Simulation summary

wurtzite GaN, Ge-for-N substitution, charge +1, spin 1, about C3v symmetry, nucleus: Ga with 4 N at 1.96 Å, 3.31 Å from the atom with the most spin / PBEsol on HSE06 geometries (remark: the isotropic part lacks core polarization) / isotropic hf interaction constant a of ⁶⁹Ga -9.27 MHz / anisotropic part (A∥ − a_iso)/2 of the ⁶⁹Ga hyperfine interaction -0.30 MHz
beta-Ga₂O₃, complex of a N-for-O substitution and a vacant Ga site, charge -1, spin 1/2, on the Ga site with 4 O at a mean 1.84 Å and the O site with 3 Ga at a mean 1.87 Å, about C1 symmetry, nucleus: Ga with 3 O at 1.83 to 1.88 Å and 1 N at 1.93 Å, 1.93 Å from the atom with the most spin / r²SCAN on HSE06 geometries (remark: this charge is never the stable one; the isotropic part lacks core polarization; in a test radical the isotropic part was over 25% off the all-electron value) / isotropic hf interaction constant a of ⁶⁹Ga -122 MHz / anisotropic part (A∥ − a_iso)/2 of the ⁶⁹Ga hyperfine interaction 6.17 MHz
InGaZnO₄ (P2/m), complex of a F-for-O substitution and a Li-for-Zn substitution, Ga and Zn ordered in rows, charge +2, spin 1, on the O site with 3 In and 1 Zn at a mean 2.12 Å, about C1 symmetry, nucleus: Ga with 5 O at 1.87 to 2.11 Å, 1.91 Å from the atom with the most spin / r²SCAN on HSE06 geometries (remark: the isotropic part lacks core polarization; in a test radical the isotropic part was over 25% off the all-electron value) / isotropic hf interaction constant a of ⁶⁹Ga -40.3 MHz / anisotropic part (A∥ − a_iso)/2 of the ⁶⁹Ga hyperfine interaction 0.54 MHz